DFT results

At the rev-vdW-DF2 level, adsorbed N2H4 on Ir(211) shows a ZPE change on adsorption of 0.09 eV, a net Bader charge of the adsorbate of 0.29 e, a Δφ on adsorption at 1.09 nm² per adsorbate of -1.60 eV and a largest harmonic frequency of the adsorbed species of 3404 cm-1.
At the rev-vdW-DF2 level, the reaction Cu(hfac)* + O* → Cu(CF3C(O)CC(CF3)O)* + OH* on Cu(111) (hfac: hexafluoroacetylacetonate) (remark: this method puts whole depositions too far uphill) shows a ΔE of reaction with adsorbates at infinite separation of 0.27 eV.
At the BEEF-vdW on rescaled rev-vdW-DF2 geometries level, one C atom replacing one Sc atom 2.6 Å under the Sc-terminated (010) face of ScSi (axes c < a < b, C relaxes off the site) (remark: the same calculation in rev-vdW-DF2 missed its lab check on pure metals; run without spin, though it may be magnetic; metastable, as the impurity lies lower away from the site; reference state: run without spin, though it may be magnetic; reference state: metastable, as the impurity lies lower away from the site) shows a segregation energy E_seg with respect to the same type of site at a depth of 4.8 Å (negative if this site is favoured) of -0.37 eV.
At the PBEsol ΔSCF on r²SCAN+rVV10 geometries level, a C atom (in C2H6N; bonded to 3 H and N; 1.7 Å above the adsorbate-free surface's top heavy atom) of reacted Sn(NMe2)4 (split into C6H18N3Sn (on Si) and C2H6N (on Si)) on p(2×2) asymmetric-dimer reconstruction of clean Si(100) (surface concentration Γ = 0.85 nm⁻²) (remark: not checked against measurements; other products may be lower) shows a XPS chemical shift of C 1s relative to carbon bonded to 3 H and N in gaseous tetrakis(dimethylamino)tin of -0.48 eV.
According to hybrid DFT (HSE06), Si_{N} in aluminum nitride (AlN) (charge 0, spin 1/2, about C1 symmetry, nucleus: Al with 3 N at 1.86 to 1.89 Å and 1 Si at 2.27 Å, 2.27 Å from the atom with the most spin) (remark: the isotropic part lacks core polarization) has an a_iso(²⁷Al) of 107 MHz and a b(²⁷Al) = (A∥ − A_iso)/2 of 18.3 MHz.
At the CCSD(T)//ωB97X-D3(BJ) level, O⁻ production by DEA to gas-phase SbO2Br with SbOBr as the neutral fragment (remark: not checked against measurements) shows a thermochemical threshold at 0 K of 0.95 eV.
At the PW6B95-D3(BJ)//ωB97X-D3(BJ) level, the reactant complex of the gas-phase reaction HfCp2Cl2 + B(OH)(OSiH3)2 → Hf(OB(OSiH3)2)CpCl2 + CpH (singlet; second reactant: a molecular model of boron's hydroxyl; surface modeled: silica) (remark: not checked against measurements) shows a 298 K enthalpy referenced to the isolated reactants of -32.2 kJ/mol.
According to r²SCAN-D4//ωB97X-D3(BJ), O⁻ production by DEA to gas-phase CrOF with CrF as the neutral fragment (remark: not checked against measurements) has a thermochemical threshold at 0 K of 3.89 eV.
At the rev-vdW-DF2 on r²SCAN+rVV10 geometries level, W/1H-MoS2 free-standing monolayer with two adjacent top-face S monovacancies (one W atom) (remark: the same calculation in r2SCAN+rVV10 missed its lab check; a lower state that displaces an atom of the sheet isn't counted) shows a −ΔE_ads at the most stable site, relative to the free atom of 6.21 eV and an energy change from an adatom on the pristine sheet to the most stable site of -4.07 eV.
According to ωB97X-D3(BJ), the gas-phase silylation Rh(CH2CHCHCH2)Cp + SiH4 → Rh(CH2CHCHCH2)(SiH3) + CpH has a d(Rh–Si) of the new bond in the first product of 2.18 Å, a Mayer bond order of the first product's new rhodium–silicon bond of 1.07, a partial atomic charge (Hirshfeld) on Rh in product 1 of 0.07 e, a r(H–C) for the bond formed in the second product of 1.11 Å and a H-C Mayer BO (bond formed, product 2) of 0.92.
At the PBE0-D3(BJ)//ωB97X-D3(BJ) level, the gas-phase dissociative ionization e⁻ + Nb(NtBu)F3 → Nb(NtBu)F2⁺ + F + 2 e⁻ (remark: not checked against measurements) shows a thermochemical threshold at 0 K of 13.67 eV.
At the CCSD(T)//PBE0-D3(BJ) level, the gas-phase reaction MnCp(C2Me2)(CO)2 → MnCp(C2Me2)(CO) + CO (C2Me2: 2-butyne) (remark: a ground state's spin is unsure) shows a bond-breaking enthalpy at 298 K of 141.3 kJ/mol.
At the r²SCAN+rVV10 level, a 6-atom Ir cluster on monolayer WSe2 (unreacted with the surface) (remark: this method missed its lab check; the program warned about an electronic state) shows an energy of the heaped or upright form less the flat-lying form of -1.54 eV.
At the r²SCAN+rVV10 level, a surface Ru atom (bonded to 9 Ru, and to P of the adsorbate; 0.1 Å above the adsorbate-free surface's top heavy atom; one of 3 alike) beside reacted PCl3 (split into P (on Ru) and 3 × Cl (on Ru)) on bare Ru(0001) surface (surface concentration Γ = 0.99 nm⁻²) (remark: other products may be lower) shows a min. Ru-Ru bond distance of 2.55 Å, a largest bond length d(Ru–Ru) of 2.86 Å and a Ru(surface)-P(adsorbate) bond distance of 2.29 Å.
At the r²SCAN + SOC level, Ru12Sc2P7 in P-6 (structure optimized with r2SCAN) shows a ρλ along the a axis at constant λ of 53.8 ×10⁻¹⁶ Ω m², a c-axis ρ₀λ figure of merit in the constant-mean-free-path approximation of 14.0 ×10⁻¹⁶ Ω m² and a product of bulk resistivity and electron mean free path ρ0λ (constant λ, conductivity averaged over directions) of 27.7 ×10⁻¹⁶ Ω m².
At the r²SCAN+rVV10 level, 4H-SiC(0001), with one H on each top Si atom, after adsorbing 3.1 HCl per nm² (lateral cell area of 0.98 nm²) (remark: a rebuilt layer, which a real surface needn't reach; on the hexagonally stacked one of this polytype's two terraces; this method missed its lab check on level shifts) shows a valence-band maximum (VBM) of the upper half-slab on the absolute vacuum scale of -6.86 eV and a LUMO level of the upper half of the slab relative to vacuum of -3.73 eV.
According to LDA on r²SCAN+rVV10 geometries, a vacuum-separated ZrO2 (011) slab containing 8 cation planes and constructed from the non-centrosymmetric orthorhombic structure (space group Pca2_1) (polar axis: c, cell area: 38 Å², positive face: N replaces O, negative face: H⁺ added, 1 of each per cell) (remark: not checked against measurements; sensitive to the arrangement of H) has an E_vac(P+ face) − E_vac(P− face) of 0.20 eV.
According to transition-state theory on PBE0-D3(BJ), the gas-phase reaction RhHI2 → RhI + HI (remark: not checked against measurements; the saddle lies below the separated products; a ground state's spin is unsure; spin-orbit coupling is treated only roughly; the products need a change of spin) has a log10 k_uni (s⁻¹) in the high-pressure limit at 200 °C of -0.2, a log10 k_uni (s⁻¹) in the high-pressure limit at 300 °C of 2.7 and a log10 k_uni (s⁻¹) in the high-pressure limit at 400 °C of 4.7.
At the r²SCAN+rVV10//rev-vdW-DF2 level, the cyclic adsorbate cyclo[CH2CH2CH2CH2CH2CH2] on a Ni(111) slab (remark: the same calculation in rev-vdW-DF2 missed its lab check) shows an Ead (negative = bound) of -0.73 eV and an energy of formation from CH4(g) and H2(g) of 3.62 eV.
At the hybrid DFT (HSE06) level, the Li_{Mg}-H_{i} associate in magnesium oxide (MgO) (lowest-energy configuration for each charge state) (remark: not checked against measurements) shows a change in defect formation energy at -1.5% volumetric strain under hydrostatic deformation, charge state 0 of 30 meV, a change in defect formation energy at +1.5% volumetric strain under hydrostatic deformation, charge state 0 of -34 meV, a ΔEf at -2% biaxial strain in the (001) plane, lowest-energy defect orientation, q = 0 of 28 meV, a ΔEf at +2% biaxial strain in the (001) plane, lowest-energy defect orientation, q = 0 of -90 meV, a ΔE_form (-1% strain, uniaxial stress ∥ [110], q = 0, most stable orientation) of -20 meV and a ΔE_form (+1% strain, uniaxial stress ∥ [110], q = 0, most stable orientation) of -54 meV.
According to rev-vdW-DF2, atomic Cl adsorbed on bare NiSi(010), in the setting Pnma, whose b is the shortest axis (at an adsorbate coverage of 0.89 per square nanometre) (remark: may include a relaxation of the slab itself; the thin slab distorts; the surface is metastable, as it has a lower form) has a d_min(Cl_ads-Si_surf) of 2.11 Å.
At the scalar-relativistic Hartree-Fock level, an isolated neutral B–Os atom pair (lowest potential curve found, separated-atom asymptote set to zero) (remark: not checked against measurements) shows a pair interaction energy at an interatomic distance of 0.2 Å of 6053.3 eV, a pair interaction energy at an interatomic distance of 0.25 Å of 3694.5 eV, a pair interaction energy at an interatomic distance of 0.3 Å of 2417.7 eV, a pair interaction energy at an interatomic distance of 0.35 Å of 1641.3 eV, a pair interaction energy at an interatomic distance of 0.4 Å of 1141.0 eV and a pair interaction energy at an interatomic distance of 0.45 Å of 812.4 eV.
At the rev-vdW-DF2 level, the reaction Co(tmeda)Cl2* → Co(tmeda)Cl* + Cl* on Co/Si-terminated CoSi(100) (tmeda: tetramethylethylenediamine) (remark: this method missed its lab check; the top lies below the separated reactants or products) shows an activation energy (Ea) relative to the adsorbed reactant state of 0.14 eV and an ETS relative to the gas-phase reactant of -3.58 eV.
According to LAK on r²SCAN geometries, an O atom (bonded to 1 In, 1 Ga and 1 Zn at 1.82 to 2.17 Å) in amorphous In-Ga-Zn oxide (In:Ga:Zn = 1:3:6) (defect-free, quenched sample 1) (remark: such values missed their lab check; a learned potential made the glass) has an electric quadrupole coupling constant C_Q of the O-17 nucleus of 4.46 MHz.
At the DFT (r2SCAN) level, F_{P} in indium phosphide (InP) (relaxed off-site F configuration, +2 charge state) (remark: rough, as a distortion around the defect is nearly unstable) shows a F–In bond-stretching force constant k (2 closest In among the neighbours of F and of its original site) of 2.5 eV/Å², a radial force constant for the 3rd shortest F–In contact (counting In atoms neighbouring F or its unrelaxed site) of -0.6 eV/Å² and a F–In stretching force constant for the 4th nearest In among the neighbors of F and of its initial site of -0.5 eV/Å².
According to DFT (r2SCAN), an O atom (bonded to 2 In, 1 Ga and 1 Zn; 3.10 Å from the defect) at interstitial H (charge +1; as a hydroxyl; nearest metals Zn at 2.2 Å, Zn at 2.4 Å, In at 2.5 Å, Ga at 2.7 Å and Ga at 2.8 Å) in am-InGaZnO4 (remark: such values missed their lab check; a learned potential made the glass) has an electric quadrupole coupling constant C_Q of the O-17 nucleus of 2.65 MHz and a quadrupolar asymmetry of 0.63.
According to DFT (r2SCAN), the Al_{Hf}-H_{i} associate in baddeleyite-type hafnium oxide (in the q = 0 charge state) has a net Bader charge of one oxygen atom located 3.1 Å from the centre of the defect of -1.29 e, a net Bader charge of one hafnium atom located 3.1 Å from the centre of the defect of 2.65 e, a partial charge q from Bader analysis of one O atom 3.2 Å away from the defect center, the lower in signed value of 2 types there of -1.36 e, an O QTAIM charge (single atom, 3.2 Å from the defect centre, higher-valued of 2 site types there) of -1.30 e, a net Bader charge of one hafnium atom located 3.3 Å from the centre of the defect of 2.64 e and a net Bader charge of one oxygen atom located 3.5 Å from the centre of the defect of -1.36 e.
According to DFT (r2SCAN), a Ga atom (bonded to 4 O; 3.31 Å from the defect) at interstitial H (charge +1; as a hydroxyl; nearest metals In at 2.8 Å, Ga at 2.9 Å, In at 2.9 Å, In at 3.1 Å and In at 3.1 Å) in amorphous InGaO_x (In/Ga = 3/1) (remark: not checked against measurements; a learned potential made the glass; includes a lasting rearrangement of the glass; without the cell's charged background, about 0.2 eV higher per unit of positive charge; with the core hole its sign may differ) has an initial-state chemical shift of the Ga 1s binding energy from its mean in the defect-free film of -0.28 eV and a defect-induced initial-state shift in the Ga 1s binding energy of the same atom of -0.07 eV.
At the r²SCAN+rVV10 level, the MoS2 monolayer supported on a polar α-In2Se3-like Ga2S3 monolayer (MoS2 (2×2) rotated 30° on the six-coordinate face of the polar monolayer (√3×√3), the latter strained to match and polarized away from the interface) (remark: not checked against measurements) shows a valence band maximum relative to the vacuum above (at Γ in the supercell's folded zone) of -6.140 eV, a proportion of the valence-band-edge state localised in layer 1 from the bottom of 6 %, a proportion of the valence-band-edge state localised in layer 2 from the bottom of 94 %, a conduction band minimum at the supercell Γ point relative to the vacuum level above of -5.190 eV, a share of the CBM partial charge density in layer 1 from the bottom of 97 % and a share of the CBM partial charge density in layer 2 from the bottom of 3 %.
According to ωB97M-V//ωB97X-D3(BJ), gaseous MoO2Cl(NH2) (name: amidochlorodioxomolybdenum) (remark: not checked against measurements; a structure keeps a stray imaginary mode) has an adiabatic electron affinity of 1.98 eV and an anion VDE of 2.91 eV.
At the HSE06 on r²SCAN geometries level, an O atom (bonded to 3 In and 1 Ga; 3.31 Å from the defect) at interstitial H (charge +1; as a hydroxyl; nearest metals In at 2.6 Å, In at 2.7 Å, In at 2.7 Å, Ga at 2.9 Å and In at 3.0 Å) in a-In–Ga–Zn–O with cation ratio In:Ga:Zn = 10:1:1 (remark: such values missed their lab check; a learned potential made the glass; the sign means little, as η is near 1) shows an electric quadrupole coupling constant C_Q of the O-17 nucleus of 2.46 MHz.
At the r²SCAN with half a core hole level, an O atom (of a hydroxyl; neighbours Zn at 2.00 Å (which has 4 O), In at 2.18 Å (6 O); H at 0.976 Å; 0.98 Å from the defect) at interstitial H (charge +1; as a hydroxyl; nearest metals Zn at 2.4 Å, Zn at 2.4 Å, In at 2.7 Å, In at 3.4 Å and Ga at 3.5 Å) in amorphous In-Ga-Zn oxide (In:Ga:Zn = 2:2:1) (1 eV broadening, energy scale calibrated to ZnO's measured peak) (remark: not checked against measurements; a learned potential made the glass) shows an O K-edge XANES peak height (absolute cross section, peak 1 of 2) of 1.53 Mb and a σ_peak (O K-edge, 2nd of 2 peaks) of 0.41 Mb.